crystal	symmetry	system	theory	remark	result	expt.
Mg3Y3AgCuZn	P-6	-	SG4	-	density of states within about 0.4 eV of the Fermi level 0.842 states/eV per atom	-
Bi3SbAsSe2	P-1	-	OFR2	-	density of states within about 0.4 eV of the Fermi level 0.317 states/eV per atom	-
AgCuSn(110) surface	F-43m, No. 216	t_film = 6.4 Å	optB86b-vdW	doubtful	work function 4.55 eV	-
SrNiAl2	Cmcm, No. 63	Sn on the Al site, on 1 of 16 sublattice sites	DFT-r2SCAN	-	lattice constant a 4.118 Å; lattice constant b 11.40 Å; lattice constant c 7.173 Å; mean distance from the doped site to its 6 nearest neighbours 2.718 Å; change in volume per atom 0.836 %	-
Y5GeTe4	I4/m, No. 87	-	OFR2	-	density of states within about 0.2 eV of the Fermi level 0.525 states/eV per atom	-
PdAu	-	(100)-oriented slab, thickness ≈ 9 Å, indexed as {0001} in the underlying hexagonal cell, Cu substituted for the outermost Au	DFT-PBEsol	-	work function 5.05 eV	-
Ta4Pt	I4/m, No. 87	-	DFT-r2SCAN	-	lattice constant a 7.135 Å; lattice constant c 3.412 Å	-
HfPd2Si2	I4/mmm, No. 139	-	PET-MAD-S 1.6 (machine-learned potential)	without LO-TO splitting	top optical phonon 580 cm⁻¹	-
BaZnGe	-	(11-20)-oriented slab, approximately 9 Å thick, with La on the outermost Ba sites	DFT-PBEsol	-	density of states within about 0.2 eV of the Fermi level 0.725 states/eV per atom	-
NiAs-type magnesium selenide(11-20) surface	-	t_film = 11.5 Å	DFT (LDA)	-	calculated smallest direct gap 2.096 eV	bulk MgSe (zinc blende, F-43m): band gap = 4.05 eV (300 K)
In2S2Se	C2/c	(001) surface, 6.0 Å film	DFT-r2SCAN	-	surface energy 0.29 J/m²	-
H6Cd2SeSBr6	P1, No. 1	-	MACE-MPA-0+D3(BJ) (machine-learned potential)	-	bulk modulus 13 GPa	-
Ni2Al	Pnma, No. 62	-	DFT-PBEsol	-	energy of formation -0.53 eV per atom	-
La3TiAl2O9	Cmmm	neutral Al vacancy, 30-atom cell	DFT-PBEsol	-	density of states within about 0.4 eV of the Fermi level 0.443 states/eV per atom; spin polarisation near the Fermi level -11.26 %; net spin moment of the cell 0.778 μB; largest spin moment on one atom 0.209 μB	-
SrRuPF(100) surface	P4/nmm, No. 129	t_film = 10.0 Å	DFT-r2SCAN	-	work function 3.52 eV	-
NbRh5In4	P4/mmm, No. 123	-	DFT-r2SCAN	-	energy of formation -0.49 eV per atom	-
Sr2Pd4Ge3Si	P-4m2, No. 115	Au on the Pd site (site 3 of 3), on 1 of 16 sublattice sites	vdW-DF2	-	density of states within about 0.4 eV of the Fermi level 0.497 states/eV per atom	-
MgW2O6	Pmn2_1, No. 31	-	vdW-DF-cx	-	density of states within about 0.4 eV of the Fermi level 0.332 states/eV per atom	-
PtPd8Sn2	-	(001) film, about 12 Å thick (on the ordered crystal's own axes), with Ni for the outermost Pd	DFT-PBEsol	-	net moment 0.12 μB per atom	-
Cu2GeSSe2(100) surface	Cmc2_1, No. 36	t_film = 11.5 Å	DFT-r2SCAN	-	calculated band gap 0.68 eV	-
Nb4MoCN4	P3m1, No. 156	neutral Nb on the Mo site, cell size N_atoms = 40	LAK	-	density of states within about 0.4 eV of the Fermi level 0.180 states/eV per atom	-
GaAl2As3(10-10) surface	P6_3mc, No. 186	t_film = 10.4 Å	r2SCAN+SOC	doubtful: it includes the strain energy of another functional's geometry	surface energy 0.72 J/m²	-
Mg2CdHg2Te5	C222	-	vdW-DF-cx	doubtful: it includes the strain energy of another functional's geometry	energy of mixing from Mg2Cd3Te5 and Mg2Hg3Te5 in the I-4m2 structure -0.989 meV/atom	-
SrMnNiGe2	I-4m2	(100) surface, 6.2 Å film	DFT-PBEsol	-	net moment 0.56 μB per atom	-